DFT results

r²SCAN predicts that the (100) surface plane of NiPtGeSi in Pmn21 (5.3 Å thick film) (remark: doubtful: it includes the strain energy of another functional's geometry) has a surface energy per unit area of 1.6 J m⁻². PBEsol predicts that Ba4ZrTi3O12 in Im-3m has a volume per atom of 13 Å3/atom. PBEsol predicts that Nb substituting for W in WMoO6 in P4cc (1 in 4) has an a of 5.323 Å, a c of 7.953 Å, a doped-site bond distance d_avg, averaged over the 5 nearest neighbours of 1.926 Å and an atomic volume change ΔΩ/Ω_0 of 4.560 %. MACE-MPA-0+D3(BJ) (machine-learned potential) gives the (100) surface plane of PbSiO4 in Pmn21 (9.0 Å thick film) a surface energy per unit area of 0.2 J m⁻². MACE-MPA-0 (machine-learned potential) predicts that the (11-20) surface of La2AgCuSi2 in P-6m2 (4.2 Å film) has a surface energy per unit area of 1.0 J m⁻². r²SCAN gives a neutral C vacancy (site 2 of 6) in SnSi5C6 in P3m1 (48-atom cell, from the pure elements) an E_form of 4.6 eV. PBEsol predicts that the neutral Mg vacancy in spinel MgRh2O4 in Fd-3m (28-atom supercell, elemental reference states) has an E_form of 4.6 eV. LDA predicts that the (100) surface of In2AlAs3 in I-4m2 (4.2 Å film) (remark: doubtful: it includes the strain energy of another functional's geometry) has a surface energy per unit area of 0.6 J m⁻². PBEsol gives the (100) surface plane of ScPdZn in Cmcm (8.5 Å thick film) a surface energy per unit area of 1.6 J m⁻². AM05 gives a Rh-on-Pd substitution in Na2PdC2 in P-3m1 (substituted fraction x = 1/6) a cell spin magnetic moment of 0.999 μB and a maximum site-projected spin moment of 0.579 μB. PBEsol predicts that the (100) surface of C54 TiGe2 in Fddd (3.8 Å film) has an electron work function of 4.1 eV. PET-OMAD-S (machine-learned potential) gives Hf substituting for Ta (site 3 of 3) in Ti3Ta3C4Si2 in P3m1 (1 in 12) a substitution energy of -0.3 eV.